DFT results

[LAK + Landauer transport] Si_Ni at the Σ7 (321)[-111] STGB in CsCl-type NiAl, solute coverage 1.09 atoms/nm² (remark: the same calculation in r2SCAN missed its lab check on pure metals' clean boundaries; may not be converged): added area-specific resistance vs. the undoped boundary = 0.14 fΩ m², specific resistance = 0.931 fΩ m², mean electron reflectance = 49.3 %, ballistic Landauer conductance per unit area = 0.5292 ×10¹⁵ S/m²
[r2SCAN + Landauer transport] Sc at the Σ11 (113) symmetric tilt boundary about [1-10] in fcc Ir, substitutional (Ir replaced), solute loading 8.16 atoms per nm² (remark: this method missed its lab check on pure metals' clean boundaries; may not be converged): added area-specific resistance vs. the undoped boundary = 1.02 fΩ m², specific resistance = 1.31 fΩ m², mean electron reflectance = 72.7 %, ballistic Landauer conductance per unit area = 0.5557 ×10¹⁵ S/m²
[r2SCAN + Landauer transport] N at the symmetric Σ7 (21-30)[0001] tilt GB in hexagonal close-packed Ru, interstitial segregant, 1.64 atoms/nm² of boundary (remark: this method missed its lab check on pure metals' clean boundaries): added area-specific resistance vs. the undoped boundary = 0.097 fΩ m², specific resistance = 0.674 fΩ m², mean electron reflectance = 49.7 %, ballistic Landauer conductance per unit area = 0.7378 ×10¹⁵ S/m²
[r2SCAN + Landauer transport] Ni substituting for Ti at the (011) twin boundary in C54 TiSi2, 0.88 solute atoms nm⁻², cell setting with a shortest and c longest (remark: this method missed its lab check on pure metals' clean boundaries; may not be converged): added area-specific resistance vs. the undoped boundary = 0.424 fΩ m², specific resistance = 1.25 fΩ m², mean electron reflectance = 43.3 %, ballistic Landauer conductance per unit area = 0.3467 ×10¹⁵ S/m²
[r2SCAN + Landauer transport] interstitial C atom at the asymmetrical (3 -4 0)/(2 -11 10) boundary of a Σ75 (52.2°) bicrystal of CsCl-type RuAl, site ranked 40 of 125 by stability with a machine-learned interatomic potential (1 = most stable), 0.75 solute atoms/nm² (remark: this method missed its lab check on pure metals' clean boundaries; the solute changed the boundary's structure): added area-specific resistance vs. the undoped boundary = 0.258 fΩ m², specific resistance = 1.60 fΩ m², ⟨R⟩ for electrons impinging from the (3 -4 0) grain = 68.4 %, ⟨R⟩ for electrons impinging from the (2 -11 10) grain = 68.5 %, ballistic Landauer conductance per unit area = 0.4285 ×10¹⁵ S/m²
[LAK + Landauer transport] C at the Σ5(001) twist GB in fcc Cu, interstitial segregant, 3.13 atoms/nm² of boundary (remark: the same calculation in r2SCAN missed its lab check on pure metals' clean boundaries; the solute changed the boundary's structure; may not be converged): added area-specific resistance vs. the undoped boundary = 0.348 fΩ m², specific resistance = 0.504 fΩ m², mean electron reflectance = 35.8 %, ballistic Landauer conductance per unit area = 0.7090 ×10¹⁵ S/m²
[PBEsol + Landauer transport] Si at the Σ11(332)[1-10] STGB in bcc Mo, substitutional (Mo replaced), solute loading 4.3 atoms per nm² (remark: the same calculation in r2SCAN missed its lab check on pure metals' clean boundaries; the solute changed the boundary's structure; may not be converged): added area-specific resistance vs. the undoped boundary = 0.078 fΩ m², specific resistance = 0.963 fΩ m², mean electron reflectance = 54.5 %, ballistic Landauer conductance per unit area = 0.5663 ×10¹⁵ S/m²
[LAK + Landauer transport] interstitially C-doped (2 -3 5)/(-1 0 -1) asymmetric GB (104°) in the MnP-type phase of NiSi, site ranked 1 of 147 by stability with a machine-learned interatomic potential (1 = most stable), 0.79 solute atoms/nm² (remark: the same calculation in r2SCAN missed its lab check on pure metals' clean boundaries; may depend on the cell's size; may not be converged): added area-specific resistance vs. the undoped boundary = 0 fΩ m², specific resistance = 2.01 fΩ m², ⟨R⟩ for electrons impinging from the (2 -3 5) grain = 52.8 %, ⟨R⟩ for electrons impinging from the (-1 0 -1) grain = 56.1 %, ballistic Landauer conductance per unit area = 0.2712 ×10¹⁵ S/m²
[LAK + Landauer transport] θ-CuAl2 (101)[010] STGB containing P substituted for Cu, solute coverage 4.34 atoms/nm² (remark: the same calculation in r2SCAN missed its lab check on pure metals' clean boundaries; a lower structure of the clean boundary exists; the solute hardly binds there; the solute's site lies off the boundary plane; the solute changed the boundary's structure; may not be converged): added area-specific resistance vs. the undoped boundary = 0.408 fΩ m², specific resistance = 1.08 fΩ m², mean electron reflectance = 50.9 %, ballistic Landauer conductance per unit area = 0.4697 ×10¹⁵ S/m²
[LAK + Landauer transport] Ti at the Σ5(001) twist GB in fcc Rh, substitutional (Rh replaced), solute loading 2.77 atoms per nm² (remark: the same calculation in r2SCAN missed its lab check on pure metals' clean boundaries; the solute changed the boundary's structure; may not be converged): added area-specific resistance vs. the undoped boundary = 0.107 fΩ m², specific resistance = 0.482 fΩ m², mean electron reflectance = 53.6 %, ballistic Landauer conductance per unit area = 1.112 ×10¹⁵ S/m²
[PBEsol + Landauer transport] Σ5 (310) symmetric tilt grain boundary about the [001] axis in L12 Al3Sc, with Sc substituting for Al, solute coverage 1.89 atoms/nm² (remark: the same calculation in r2SCAN missed its lab check on pure metals' clean boundaries; may not be converged): added area-specific resistance vs. the undoped boundary = 0.17 fΩ m², specific resistance = 1.93 fΩ m², mean electron reflectance = 52.9 %, ballistic Landauer conductance per unit area = 0.2738 ×10¹⁵ S/m²
[LAK + Landauer transport] C at the Σ3 (111)[1-10] STGB in bcc W, interstitial segregant, 2.87 atoms/nm² of boundary (remark: the same calculation in r2SCAN missed its lab check on pure metals' clean boundaries; the functionals differ widely on the added resistance; may not be converged): added area-specific resistance vs. the undoped boundary = -0.12 fΩ m², specific resistance = 1.56 fΩ m², mean electron reflectance = 53.4 %, ballistic Landauer conductance per unit area = 0.3431 ×10¹⁵ S/m²